First-principles data

Q: What does r2SCAN meta-GGA give for CdHgZnSe3 (P3m1) (same cell size and shape as CdHgZnS3)?
A: The mean nearest-neighbour (NN) spacing is 2.450 Å and the avg. NN distance at the Se site (4 neighbors) is 2.490 Å.